the MoSi$_{2}$(10-11) surface reaction SiHF* → SiF* + H* (hexagonal crystal structure, Si-terminated slab) was studied in optB88-vdW//rev-vdW-DF2 (remark: not checked against measurements), where its ΔE of reaction with adsorbates at infinite separation equals -0.33 eV.
The reaction Mg (adatom) + Ga (top layer) → Mg (top layer) + Ga (adatom) (an adatom's exchange into the top layer) on clean GaSb (110) (periodic surface cell, 1.58 nm²) was studied in r²SCAN+rVV10 (remark: not checked against measurements), where its reaction energy, E(products) − E(reactants) equals 0.26 eV and its ΔE$_{r}$ to the product at the lowest-energy site found equals 0.11 eV.
the elementary step Ti(CH$_{3}$)Cl$_{3}$* + SiH$_{3}$* → Ti(CH$_{3}$)Cl$_{2}$* + SiH$_{3}$Cl* on Si-terminated C54-TiSi$_{2}$(111) was studied in r²SCAN+rVV10//rev-vdW-DF2 (remark: this method puts whole depositions too far uphill; a pose that displaces a surface atom is lower; a pose with a barely broken bond is lower), where its ΔE of reaction with adsorbates at infinite separation equals 0.68 eV.
breakdown of CCHCHCC(CHC)CHO already adsorbed on ruthenium (10-15) into CCHCCHO* and CCHCHC* was studied in RPBE//rev-vdW-DF2 (remark: not checked against measurements), where its ΔE of reaction with adsorbates at infinite separation equals -0.80 eV.
(CH$_{3}$)$_{3}$CNH$_{2}$* dissociation to CH$_{3}$C(CH$_{3}$)CH$_{3}$* + NH$_{2}$* on β-Mo$_{2}$N(001) (Mo/N termination) was studied in RPBE//rev-vdW-DF2 (remark: not checked against measurements), where its ΔE of reaction with adsorbates at infinite separation equals 0.04 eV.
the surface reaction CH$_{3}$CO* + O* ⟶ CH$_{2}$CO* + OH* on the Co(0001) slab was studied in rev-vdW-DF2 (remark: not checked against measurements), where its ΔE of reaction with adsorbates at infinite separation equals 0.44 eV.
Within ωB97M-V//r²SCAN+rVV10, the reaction O-H* + MoO2Cl2 → O-MoO2Cl* + HCl at a full inhibitor layer of ethanol (bound by EtOH + OH* → C2H5O* + H2O; 4.5 per nm²), less one molecule per cell, on m-ZrO$_{2}$(-111) hydroxylated with 4.5 bridging OH nm⁻² (simulation cell cross-section 1.33 nm²) (remark: not checked against measurements; the separated products may be too high) is found to have a ΔE$_{r}$ for non-interacting reactants going to non-interacting products of -1.29 eV.
Within r²SCAN+rVV10//rev-vdW-DF2, the surface reaction CH$_{3}$CNHCH$_{3}$_ads → CH$_{3}$CNHCH$_{2}$_ads + H_ads on NiSi(111), Ni/Si termination (remark: not checked against measurements) is found to have a ΔE of reaction with adsorbates at infinite separation of 0.01 eV.
the dissociation step *CCHCHCHCC → *CCHCHCHC + *C on the (111) facet of Ir was studied in r²SCAN+rVV10//rev-vdW-DF2 (remark: not checked against measurements), where its ΔE of reaction with adsorbates at infinite separation equals -0.75 eV.
the reaction of adsorbed cyclo[C(CHCH)CHCHCHCH] with adsorbed O to adsorbed cyclo[C(CHC)CHCHCHCH] and OH on Rh(111) was studied in optB88-vdW//rev-vdW-DF2 (remark: not checked against measurements), where its ΔE of reaction with adsorbates at infinite separation equals 0.31 eV.
The reaction [C2F3O2]* + HfCp(NMe2)3 → NMe2* + [C2F3O2]Hf(C5H5)(NMe2)2* (HfCp(NMe2)3 = (cyclopentadienyl)tris(dimethylamido)hafnium) at a full inhibitor layer of CF3COOH (bound by CF3COOH + OH* → C2O2F3* + H2O; 4.2 per nm²) on OH-terminated amorphous HfO$_{2}$ (6.7 OH nm⁻²) (simulation cell cross-section 1.19 nm²) was studied in r²SCAN+rVV10 (remark: not checked against measurements; one patch of a glass that a learned potential made), where its ΔE$_{rxn}$ (separated reactants → adsorbed products) equals -0.31 eV.
Within optB88-vdW//rev-vdW-DF2, the surface reaction H$_{2}$O* + Cl* ⟶ HCl* + OH* on the Mo(110) slab (remark: not checked against measurements) is found to have a ΔE of reaction with adsorbates at infinite separation of 1.01 eV.
The reaction N-H* + Hf(OiPr)4 → N-Hf(OiPr)3* + iPrOH (Hf(OiPr)4 = tetraisopropoxohafnium) at a full inhibitor layer of acetylacetone (enol) (bound by Hacac + NH2* → C5H7O2* + NH3; 3.4 per nm²), less one molecule per cell, on NH$_{2}$/NH-terminated amorphous Si$_{3}$N$_{4}$ (4.3 NH$_{2}$/nm², 4.3 NH/nm²) (simulation cell cross-section 1.16 nm²) was studied in HSE06-D3(BJ)//r²SCAN+rVV10 (remark: not checked against measurements; its edge-sharing tetrahedra may be unusually reactive; one patch of a glass that a learned potential made; the slab has a lower form), where its ΔE$_{r}$ for non-interacting reactants going to non-interacting products equals 1.13 eV.
the reaction SiH2Cl2* → SiHCl2* + H* on Si-terminated ZrSi2(021) (axes c < a < b) was studied in optB88-vdW//rev-vdW-DF2 (remark: not checked against measurements), where its ΔE of reaction with adsorbates at infinite separation equals -1.15 eV.
H* + MoO(OH)* → H$_{2}$O* + MoO* on Si-terminated Mo$_{3}$Si(110) was studied in RPBE//rev-vdW-DF2 (remark: this method puts whole depositions too far uphill), where its ΔE of reaction with adsorbates at infinite separation equals 0.60 eV.
Within rev-vdW-DF2//r²SCAN+rVV10, the reaction [C2H5S]* + Ru(EtCp)2 → EtCp* + [C2H5S]Ru(EtCp) (Ru(EtCp)2 = bis(ethylcyclopentadienyl)ruthenium) at a full inhibitor layer of ethanethiol (bound by EtSH → C2H5S* + ½ H2; 6.1 per nm²) on clean Cu(111) surface (simulation cell cross-section 1.48 nm²) (remark: not checked against measurements; a surface atom is drawn up, over an unknown barrier) is found to have a ΔE$_{r}$ for non-interacting reactants going to non-interacting products of 4.03 eV.
Ni(CH$_{2}$CHCH$_{2}$)* -> Ni(CH$_{2}$CCH$_{2}$)* + H* on δ-Ni$_{2}$Si(100) with Ni termination, in the b < a < c setting was studied in rev-vdW-DF2 (remark: this method puts whole depositions too far uphill), where its ΔE of reaction with adsorbates at infinite separation equals 0.65 eV.
Within PBE0-D3(BJ) on r²SCAN+rVV10 geometries, the reaction Si-O + H2O → Si-OH + H-O of one molecule with one Si-O bond in densified amorphous SiO2 (at one 1.63 Å bond picked as typical, with the attacked Si bonded to 4 O, and the leaving O to 2 Si at an angle of 131° to the bond) (remark: the same calculation in r2SCAN+rVV10 missed its lab check on reaction energies; the glass is a bond-switching model; the attacked bond doesn't fully break) is found to have an overall reaction energy from the free gas molecule and guest-free glass to the product (negative if downhill) of 0.80 eV.
The reaction O-H* + MoOCl4 → O-MoOCl3* + HCl at a full inhibitor layer of acetic acid (bound by AcOH + OH* → C2H3O2* + H2O; 5.4 per nm²), less one molecule per cell, on OH-terminated amorphous Al$_{2}$O$_{3}$ (7.2 OH nm⁻²) (simulation cell cross-section 1.11 nm²) was studied in rev-vdW-DF2//r²SCAN+rVV10 (remark: not checked against measurements; a surface atom is drawn up, over an unknown barrier; one patch of a glass that a learned potential made; the reference layer relaxed to a lower form; the slab has a lower form), where its ΔE$_{rxn}$ (separated reactants → adsorbed products) equals 0.68 eV and its ΔE$_{r}$ for non-interacting reactants going to non-interacting products equals 0.81 eV.
Within rev-vdW-DF2, the loss of one Cl ligand from Al(CH$_{3}$CH(CH$_{2}$)CH$_{3}$)Cl$_{2}$* to form Al(CH$_{3}$CH(CH$_{2}$)CH$_{3}$)Cl* and Cl* on Al$_{3}$Ti(110) with Al termination (remark: this method puts whole depositions too far uphill) is found to have a ΔE of reaction with adsorbates at infinite separation of 0.21 eV.
Within RPBE//rev-vdW-DF2, the conversion of Sc(cyclo[CCHCHCHCH])* to Sc* and cyclo[CCHCHCHCH]* on Al$_{3}$Sc(111) with both Al and Sc in the terminating layer (remark: this method puts whole depositions too far uphill) is found to have a ΔE of reaction with adsorbates at infinite separation of 1.36 eV.
Within optB88-vdW//rev-vdW-DF2, the elementary step SiClI$_{2}$* + * → SiI$_{2}$* + Cl* on CoSi$_{2}$(111) with Si termination (remark: not checked against measurements) is found to have a ΔE of reaction with adsorbates at infinite separation of 0.02 eV.
Within r²SCAN+rVV10, the reaction [CH3O]* + Mo(NtBu)2(NMe2)2 → NMe2* + [CH3O]Mo(NtBu)2(NMe2) (Mo(NtBu)2(NMe2)2 = bis(tert-butylimido)bis(dimethylamido)molybdenum) at a full inhibitor layer of trimethoxy(propyl)silane (bound by Si(nPr)(OMe)3 → SiC5H13O2* + CH3O*; 1.7 per nm²), less one molecule per cell, on clean (100) surface of TiN (simulation cell cross-section 1.78 nm²) (remark: not checked against measurements; the separated products may be too high) is found to have a ΔE$_{r}$ for non-interacting reactants going to non-interacting products of 0.40 eV.
the elementary step *SiI$_{3}$OC(CH$_{3}$)(CHC(CH$_{3}$)(O)) → *SiI$_{2}$OC(CH$_{3}$)(CHC(CH$_{3}$)(O)) + *I on the Si termination of PtSi(011) (cell axes b < a < c) was studied in r²SCAN+rVV10//rev-vdW-DF2 (remark: not checked against measurements; a lower, chelated state may have been missed), where its ΔE of reaction with adsorbates at infinite separation equals -1.71 eV.